Simulation summary

| crystal | system | theory | remark | minimum intra-cluster Ni-Ni bond length [angstrom] | nearest-neighbor distance to a surface Si atom [angstrom] | Σq_Bader over the cluster atoms [e] | cluster net spin magnetic moment from Hirshfeld analysis [μB] | cluster–support adhesion energy, E$_{adh}$ (gas-phase cluster fixed in the adsorbed geometry as reference, positive for binding) [eV] |
|---|---|---|---|---|---|---|---|---|
| Ni_4 adsorbed on pristine CoSi$_{2}$(111) with an outermost Si-Co-Si trilayer | most stable isomer lying flat on the surface | r2SCAN+rVV10 | the flat form isn't level | 2.40 | 2.24 | -1.02 | 1.2 | 15.84 |